First-principles data

crystal, space group, theory, formation energy [eV atom⁻¹]
BaAl2HfO6, I-42m, GGA-PBEsol, -3.05